gaseous ScPhCl2, name: dichloro(phenyl)scandium by ωB97M-V without VV10//ωB97X-D3(BJ) (remark: not checked against measurements) => mean static electronic polarisability 19.8 Å³